[PBE0-D3(BJ)/SMD//B3LYP-D4] transformation of H2O2 plus Hf(OH)3(NHHfF3) into HfF3(OOH) plus Hf(OH)3(NH2) under aqueous conditions, 1 M undissociated species in pure water, implicit solvent only (remark: checked against only a few measurements): Gibbs energy of reaction at 25 °C = -50.4 kJ/mol
[RPBE//rev-vdW-DF2] reaction Ru(chd)(CO)3* → Ru(chd)(CO)2* + CO* on Ru/Si-terminated CsCl-type RuSi(110), chd: 1,3-cyclohexadiene (remark: the reactant is unbound in this method, so this means little): activation barrier from the adsorbed reactant = 0.40 eV
[r2SCAN] Ge on Si's site near the interface of SiO2 on Si3N4, 0.9 Å into the amorphous SiO2 from interface 2, at a site bonded to 1 N + 3 O (remark: one site in one model; shallow levels aren't counted): stable charge with the Fermi level at the VBM of amorphous Si3N4 = 0.00 e, stable charge with the Fermi level at the CBM of amorphous Si3N4 = -2 e
[PBEsol] hydroxylated α-cristobalite SiO2(101) (single silanols, 4.9 OH/nm²), band of the torsion of OH bonded to Si (one mode per cell) at the reacting site after the step Hf-O-H* + AlMe3 → Hf-O-AlMe2* + CH4 (earlier: HfCl4 binds at O-H and loses Cl as HCl, then H2O replaces the grafted group's Cl with OH, releasing HCl (three times)), supercell cross-section 1.6 nm² (remark: such values missed their lab check in r2SCAN+rVV10; the product may have lower forms): harmonic wavenumber = 972 cm-1
[rev-vdW-DF2] SiH4* + F* → SiH3* + HF* at the Si-terminated (10-12) facet of TaSi2 with 15.7 F per nm² already preadsorbed, cell cross-section 1.53 nm^2 (remark: not checked against measurements; the surface itself rearranges; the layer rearranges into a lower form than its reference; an adsorbed state may be short-lived; it may split as it lands; the layer rearranges into a higher form than its reference, and a lower one may exist; the layer has a lower arrangement that the search missed; the search may have missed a lower arrangement of the layer; may include a further rebuilding of the surface): reaction energy (each species adsorbed separately) = 1.53 eV
[HISS] substitutional Zn on an Al site near the amorphous Al2O3/amorphous InGa3Zn2O8 interface, at a depth of 0.2 Å in amorphous Al2O3 from interface 2, 4-fold coordinated by O (remark: one site in one model; shallow levels aren't counted): stable charge with the Fermi level at the VBM of amorphous InGa3Zn2O8 = 1 e, stable charge with the Fermi level at the CBM of amorphous InGa3Zn2O8 = -1 e
[rev-vdW-DF2//r2SCAN+rVV10] SiF4 on a fluorinated bixbyite Y2O3(111) slab with 3.1 F in bridging sites per nm², 0.52 intact molecules per nm² (remark: not checked against measurements): adsorption energy (negative if bound) = -1.80 eV
[PBEsol] clean Ru(0001) surface, band of the symmetric Ru-O stretch of OH bonded to three Ru (one mode per cell) at the reacting site after the step H2O → OH* + H* (H2O dissociates at a bond to H), supercell cross-section 1.0 nm² (remark: the product may have lower forms): mean length of the stretching bonds = 2.154 Å
[B2GP-PLYP-D3(BJ)//ωB97X-D3(BJ)] gaseous Mg(iPr)2, name: diisopropylmagnesium (remark: not checked against measurements): vertical ionization energy = 7.47 eV, adiabatic ionization energy = 7.03 eV, adiabatic electron affinity = 0.23 eV, anion vertical detachment energy = 0.67 eV
[HISS] O-site C with added H close to the a-SiO2/a-InGaZnO4 interface, 1.7 Å from interface 1 on the amorphous InGaZnO4 side (remark: one site in one model; includes a wider rearrangement of the stack; an unsure charge correction; the passivant doesn't stay bonded at the defect; not checked against measurements): binding energy (positive if bound) relative to a free H atom (charge +4 before and after) = 0.90 eV
[DD-PBE0 on HSE06 geometries] rutile (titanium dioxide), Ni dopant on a Ti site, charge -1, spin 1/2, about C2h symmetry, nucleus: Ni with 6 O at 1.91 to 2.05 Å, part of the defect and with the most spin: net spin on the atom (in its Voronoi cell) = 0.880 electrons
[HSE06] InAl3As4 in P-43m, Ru on In's site, an ordered alloy: highest stable charge = 1 e, lowest stable charge = -2 e
[r2SCAN ΔSCF on r2SCAN+rVV10 geometries] Si(100)-2×1 surface saturated with H–Si–Si–OH dimers, all oriented the same way within a row, N atom (in a molecule with no bond to the surface; bonded to 2 H and N; accepting an H bond from O; one of 2 alike) of intact adsorbed N2H4, 0.85 nm⁻² coverage (remark: not checked against measurements; the surface is metastable, as it has a lower form): core-level N 1s binding-energy shift (relative to N bonded to 2 H and N in gaseous N2H4) = -0.35 eV, initial-state part of the N 1s shift (relative to N bonded to 2 H and N in gaseous N2H4) = 1.59 eV, final-state (screening) part of the N 1s shift (relative to N bonded to 2 H and N in gaseous N2H4) = -1.94 eV
[r2SCAN] C on Si's site with added H near the interface of nitrided SiO2 on the polar faces of 4H-SiC, 0.7 Å into 4H-SiC from interface 1, Si face (0001) of 4H-SiC against nitrided SiO2 (remark: one site in one model; the passivant doesn't stay bonded at the defect; this method missed its lab check): N-H bond length (charge state 0) = 1.009 Å, harmonic N-H stretch wavenumber (charge state 0) = 3590 cm-1, anharmonic N-H stretch wavenumber (charge state 0) = 3448 cm-1, harmonic N-D stretch wavenumber (charge state 0) = 2623 cm-1, anharmonic N-D stretch wavenumber (charge state 0) = 2547 cm-1
[HISS] Hf on Si's site near the interface of Hf0.5Zr0.5O2/SiO2 on Si(001), 0.8 Å into the amorphous SiO2 from interface 2, the first interface of SiO2 with Hf0.5Zr0.5O2, at a site bonded to 4 O (remark: one site in one model; shallow levels aren't counted): stable charge across the gap of Si = 0.00 e
[DD-PBE0] single H trapped at an O vacancy in amorphous In–Sn–O with an In:Sn cation ratio of 1:1, site-averaged, E_F at the CBM, relative to ½O2 and ½H2 (remark: a learned potential made the glass; not checked against measurements; some of its traps are shallow in r2SCAN, and may ionise in a larger cell; at some sites another trap is over 1 eV lower): formation energy (charge -1) = 4.23 eV
[r2SCAN ΔSCF] β-gallium oxide, pair made of H at an interstitial site and a Li dopant on a Ga site, charge -1, on the Ga site with 4 O at 1.84 to 1.87 Å, atom: O with 2 Ga at 1.78 to 1.84 Å and 1 Li at 1.82 Å, 1.8 Å from the defect (remark: such values missed their lab check): core-level O 1s binding-energy shift (relative to the same site in the perfect crystal) = -1.68 eV, core-level O 1s binding-energy shift (relative to the mean over O's sites in the perfect crystal) = -1.55 eV, initial-state part of the O 1s shift (relative to the same site in the perfect crystal) = -1.78 eV, final-state (screening) part of the O 1s shift (relative to the same site in the perfect crystal) = 0.10 eV
[r2SCAN+rVV10] initially bare Ir(100), after adsorbing 6.8 Br per nm², reaction HBr(g) → Br(surface) + 1/2 H2(g), 1.18 nm² cell (remark: this method missed its lab check): mean reaction energy (from zero up to this coverage) = -1.70 eV
[r2SCAN ΔSCF on r2SCAN+rVV10 geometries] AlN(0001) surface with three F atoms per four surface Al atoms, surface Al atom (bonded to 3 N, and to Cl of the adsorbate; 1.8 Å below the adsorbate-free surface's top heavy atom) beside intact adsorbed AlMe2Cl, 1.00 nm⁻² coverage (remark: its lab check passed, but had no case like this; the slab has an unscreened polarization field; the slab's own field lowers the top's lines by roughly 0.55 eV against the substrate's; at best metastable, as a reacted form is lower; a bond of the surface opens): core-level Al 2p3/2 binding-energy shift (relative to the substrate's own line) = 0.34 eV, initial-state part of the Al 2p3/2 shift (relative to the substrate's own line) = 0.23 eV
[r2SCAN with a full core hole] amorphous In-Ga-Zn-O (In:Ga:Zn = 4:1:1), O atom (of a hydroxyl; neighbours Ga at 2.05 Å (which has 6 O), In at 2.26 Å (5 O), In at 2.34 Å (6 O); H at 0.991 Å; 0.99 Å from the defect) at interstitial H (charge +1; as a hydroxyl; nearest metals Ga at 2.7 Å, In at 2.7 Å, In at 2.8 Å, In at 2.9 Å and In at 3.0 Å), broadening width 1 eV, energies corrected to reproduce the experimental peak in ZnO (remark: such values missed their lab check; a learned potential made the glass; includes a lasting rearrangement of the glass): onset of the O K-edge absorption (where the cross-section reaches 0.25 Mb) = 532.92 eV, centroid of the O K-edge absorption (over 528 to 548 eV) = 539.50 eV, peak energy of the O K-edge absorption (1st of 4 peaks) = 536.6 eV, peak energy of the O K-edge absorption (2nd of 4 peaks) = 538.1 eV, peak energy of the O K-edge absorption (3rd of 4 peaks) = 540.2 eV, peak energy of the O K-edge absorption (4th of 4 peaks) = 542.2 eV
[optB86b-vdW] two α-In2Se3-type Al2Te3 layers, the upper one fourfold side up and the lower one fourfold side down, sliding from AbBcA BaCcB to AbBcA CbAaC stacking, site letters run upward through the stack, cations lowercase and anions uppercase (remark: the same calculation in r2SCAN+rVV10 missed its lab check; sensitive to the choice of valence shells): width of a shear domain wall (Frenkel-Kontorova model) = 3.84 nm
[r2SCAN] ditantalum nitride in P-3m1, suspended 0.82 nm diameter [10-10]-oriented nanowire, periodic Ta14N7 cell of 21 atoms, current parallel to the wire, at 300 K (remark: not checked against measurements; magnetic here, unlike the bulk, perhaps spuriously; another spin state competes): ballistic conductance (Fermi level shifted by -0.2 eV) = 1.94 G₀, ballistic conductance (Fermi level shifted by -0.1 eV) = 1.81 G₀, ballistic conductance (Fermi level shifted by +0.1 eV) = 1.12 G₀, ballistic conductance (Fermi level shifted by +0.2 eV) = 1.85 G₀
[HSE06] gallium nitride, pair made of a Mn dopant on a Ga site and a B dopant on a Ga site, charge -1, spin 5/2, about C1 symmetry, nucleus: Ga with 4 N at 1.91 to 1.96 Å, 3.25 Å from the atom with the most spin (remark: the isotropic part lacks core polarization): isotropic ⁶⁹Ga hyperfine coupling a = 9.30 MHz, axial ⁶⁹Ga hyperfine coupling b (A∥ = a + 2b) = 0.60 MHz
[r2SCAN on r2SCAN+rVV10 geometries] borophosphosilicate glass with three B and two P to 14 Si (modelled as Si28B6P4O75), reaction P-O + HCl → P-Cl + H-O of one molecule with one P-O bond, at one 1.57 Å bond picked for a low transition state, with the attacked P bonded to 4 O, and the leaving O to 1 P and 1 Si at an angle of 151° to the bond (remark: not checked against measurements; the glass is a bond-switching model): energy of the molecule beside the bond before it reacts (relative to the free gas and the empty glass) = -0.24 eV
[r2SCAN ΔSCF] non-crystalline In-Zn oxide of metal composition In:Zn = 5:1, O atom (neighbours In at 2.09 Å (which has 5 O), In at 2.19 Å (5 O), In at 2.25 Å (6 O)), pristine, quenched model 5 (remark: not checked against measurements; a learned potential made the glass): core-level O 1s binding-energy shift (relative to its element's mean in the defect-free film) = -0.37 eV
[PBEsol] o-Hf0.5Zr0.5O2 (Pca2₁, polar), (011)-oriented film at +2% epitaxial strain, biaxial, one Hf16Zr16O64 special quasirandom structure, uniform switching through the t-phase (remark: not checked against measurements; the band's highest image may be no saddle; the tetragonal structure is distorted): switching barrier = 58.2 meV per formula unit
[rev-vdW-DF2 with spin-orbit coupling] a 6-layer stack of WSe2 in AbA CaC AbA BcB CaC AbA stacking, sites lettered from the bottom, anions in capitals (remark: not checked against measurements): share of the conduction band minimum on layer 5 from the bottom = 3 %, share of the conduction band minimum on layer 6 from the bottom = 0.00 %
[r2SCAN] amorphous In-Ga-Zn oxide (In:Ga:Zn = 2:3:1), O atom (bonded to 1 In, 1 Ga and 1 Zn; 3.39 Å from the defect) at an O vacancy with one H 3.0 Å away (charge -1; as H on metal; the missing O was bonded to 2 Ga and 1 Zn; the metals nearest to the vacant site are Zn at 1.8 Å, In at 2.0 Å, In at 2.5 Å, Ga at 3.3 Å and Ga at 3.5 Å) (remark: not checked against measurements; a learned potential made the glass; metals trap two of the electrons, and in HSE06 such forms are almost never as stable as charge +1; includes a lasting rearrangement of the glass; without the cell's charged background, about 0.2 eV higher per unit of positive charge; with the core hole its sign may differ): initial-state O 1s binding-energy shift (relative to its element's mean in the defect-free film) = -0.32 eV, initial-state O 1s binding-energy shift (relative to the same atom without the defect) = 0.23 eV
[RPBE] adsorbed Pt monomer on Ti(0001) stretched biaxially by 3% (remark: not checked against measurements): hopping diffusion barrier in the easiest direction = 0.233 eV
[r2SCAN ΔSCF on r2SCAN+rVV10 geometries] pristine wurtzite ZnO(10-10), surface Zn atom (bonded to 3 O, and to Si of the adsorbate; 0.3 Å above the adsorbate-free surface's top heavy atom) beside the adsorbed product of the step Si2Cl6 → SiCl3* + SiCl3* (SiCl3 = trichlorosilyl), 0.75 nm⁻² coverage (remark: its lab check passed, but had no case like this; its calibration, in a metal, may not carry over; the product may have lower forms): core-level Zn 2p3/2 binding energy (from the vacuum level of the adsorbate-free surface, calibrated to one measured line) = 1026.91 eV
[r2SCAN ΔSCF on r2SCAN+rVV10 geometries] bare Al(111), surface Al atom (bonded to 9 Al, and to B of the adsorbate; 0.1 Å above the adsorbate-free surface's top heavy atom) beside the adsorbed product of the step BH3 → BH2* + H*, coverage 0.91 per nm² (remark: its lab check passed, but had no case like this; the product may have lower forms): core-level Al 2p3/2 binding energy (from the Fermi level, calibrated to one measured line) = 72.45 eV, core-level Al 2p3/2 binding-energy shift (relative to the substrate's own line) = -0.20 eV, initial-state part of the Al 2p3/2 shift (relative to the substrate's own line) = -0.26 eV, final-state (screening) part of the Al 2p3/2 shift (relative to the substrate's own line) = 0.06 eV
[optB88-vdW//rev-vdW-DF2] dissociation of adsorbed Al(CH3)2 into adsorbed Al(CH3) and CH3 on mixed Al/Co-terminated CoAl(110) precovered with 14.3 aluminum atoms per nm², cell cross-section 0.91 nm^2 (remark: the same calculation in rev-vdW-DF2 missed its lab check on clean surfaces' barriers; an adsorbed state may be short-lived; no saddle, as the path falls straight to the products): energy of the proposed path's top above the adsorbed reactant = 0.02 eV